rev-vdW-DF2 on r2SCAN+rVV10 geometries gives the reaction La-O + HCl → La-Cl + H-O of one molecule with one La-O bond in amorphous La2O3 (at one 2.33 Å bond picked for a low transition state, with the attacked La bonded to 5 O, and the leaving O to 3 La at angles of 104° and 141° to the bond) (remark: the same calculation in r2SCAN+rVV10 missed its lab check on reaction energies; a learned potential made the glass; other bonds change too; the search is unsure in glasses with a metal; the molecule falls apart with no barrier; the attacked bond doesn't fully break) a ΔE_rxn (vs. free molecule + empty glass, negative = favourable) of -2.57 eV.

r2SCAN+rVV10 predicts that an m-Hf0.5Zr0.5O2 (-111) slab in vacuum (P21/c, 6 cation layers) (alternating Hf/Zr cation planes, unpassivated, 1 Sr_Hf + 1 V_O per 44 Å² surface cell, dopants in the subsurface (second) cation layer) (remark: not checked against measurements; includes a move of the O vacancy to the surface) has a mean change on doping in the bond vectors of cation layer 1, counted from the face near the dopants of 0.81 angstrom, a mean change on doping in the bond vectors of cation layer 2, counted from the face near the dopants of 0.44 angstrom, a mean change on doping in the bond vectors of cation layer 3, counted from the face near the dopants of 0.09 angstrom, a mean change on doping in the bond vectors of cation layer 4, counted from the face near the dopants of 0.03 angstrom, a mean change on doping in the bond vectors of cation layer 5, counted from the face near the dopants of 0.01 angstrom and a mean change on doping in the bond vectors of cation layer 6, counted from the face near the dopants of 0.01 angstrom.

r2SCAN+rVV10 gives the etch step (*O)2SiF2 + ClF3(g) → (*O)SiF3 + *OClF2 (ClF3 breaking the Si-O back bond; once the site has reacted with 1 HF) on α-cristobalite SiO2(101) with 4.9 F per nm² (1.63 nm² cell) a new Si-F bond length in the product of 1.57 angstrom and a new O-Cl bond length in the product of 1.82 angstrom.

r²SCAN gives an O atom (bonded to 3 In at 2.08 Å) in amorphous InGaZnO_x (In/Ga/Zn molar ratio 4/1/1) (undefected host, quenched structure no. 7) (remark: such values missed their lab check; a learned potential made the glass) a ¹⁷O C_Q of 5.64 MHz and a quadrupole asymmetry parameter η of 0.13.

HSE06 on r2SCAN geometries gives an O atom (bonded to 3 Ga; 2.80 Å from the defect) at an O vacancy holding two H (charge 0; as two H on metals; the missing O was bonded to 1 In and 2 Ga; nearest metals Ga at 1.8 Å, In at 2.2 Å, Ga at 2.4 Å, Ga at 3.4 Å and Ga at 3.8 Å) in amorphous In-Ga-Zn oxide (In:Ga:Zn = 2:3:1) (remark: such values missed their lab check; a learned potential made the glass) a ¹⁷O C_Q of 5.75 MHz.

HSE predicts that Co in an interstitial position complexed with substitutional Zn (Co_i–Zn_Si) in diamond cubic Si [Fd-3m, #227] (most favourable atomic arrangement for each defect charge) (remark: the spin is unsure) has a Fermi level above EV at which the stable charge state changes between 0 and -1, for a hydrostatic volume change of -1.5% of 0.378 eV, a Fermi level above EV at which the stable charge state changes between 0 and -1, for a hydrostatic volume change of +1.5% of 0.389 eV, a charge transition level ε(0/-1) relative to the VBM at -2% biaxial strain in the (001) plane, most favorable defect orientation of 0.367 eV, a charge transition level ε(0/-1) relative to the VBM at +2% biaxial strain in the (001) plane, most favorable defect orientation of 0.295 eV, a thermodynamic transition level (0/-1) relative to the valence band maximum, uniaxial stress along [110] giving -1% strain, energetically preferred orientation of 0.362 eV and a thermodynamic transition level (0/-1) relative to the valence band maximum, uniaxial stress along [110] giving +1% strain, energetically preferred orientation of 0.366 eV.

HSE06 on r2SCAN+rVV10 geometries predicts that a 6-layer stack of MoS2 in AbA BcB CaC AbA CaC BcB stacking (sites lettered from the bottom, anions in capitals) (remark: not checked against measurements) has a fraction of the CBM probability density in layer 5 from the bottom of 0.00 % and a fraction of the CBM probability density in layer 6 from the bottom of 0.00 %.

ωB97M-V/SMD//B3LYP-D4 gives the second transition state of Zr-O bond rupture in the wet etching of ZrO2 by aqueous HF2⁻ (cluster model Zr(OH)3-OZr(OH)3) (4 further explicit waters, etchant at 1 mol/L, a path on which the metal first binds the new group; at this point: Zr-F forms and Zr-O breaks) a Wiberg bond index of the Zr–O bond to the leaving group of 0.44, an IAO atomic charge at the Zr centre of 1.75 e, an IAO charge on the leaving O of -0.85 e and a forming-bond Zr–F Wiberg index of 0.09.

GGA-PBEsol gives Sb randomly substituted for Si in NiSi [Pnma, #62] (Si-site fraction 6%, overall site fraction 3.1/100) a D_calc of 6.34 g/cm³ and a volume change relative to the perfect crystal with the same number of lattice sites (uncertainty at least 0.5 percentage points) of 2.5 %.

r2SCAN+rVV10 gives one Zr atom on free-standing monolayer 1T-ZrS2 with two S vacancies, one in each face and as close as they can be (where it lands) an atoms-in-molecules (AIM) charge on Zr of 1.24 e, a μ_Zr (Hirshfeld) of 0.08 μB, a total magnetic moment of 2 μB, a nearest-neighbor Zr–S distance of 2.42 angstrom and a nearest-neighbor Zr-Zr distance of 3.04 angstrom.

r2SCAN-D4/SMD//B3LYP-D4 with 12 explicit outer waters predicts that the formation of [Ru(C2H8N2)3]³⁺ from [Ru(C2H8N2)2(H2O)2]³⁺ and C2H8N2 in aqueous solution with release of 2 H2O (ligand, in any protonation state: ethylenediamine) (remark: the same calculation in ωB97M-V/SMD missed its lab check; the method's mean absolute error on like measurements is 2.9 log units; a structure keeps a stray imaginary mode) has a log10 K_assoc at T = 25 °C of 13.4.

GGA-PBEsol predicts that the band of the N-H stretch of hydrogen-bonded NH bonded to three Al (one mode per cell) at the reacting site after the step O-H* + HfCl4 → O-HfCl3* + HCl on AlN(10-10) fully covered with Al–OH and N–H groups (one adsorbate per top-layer Al or N) (cell area 0.9 nm²) (remark: not checked against measurements; the product may have lower forms; rough, from few k-points) has a total in-plane IR intensity per cell (both components added) of 180 km/mol.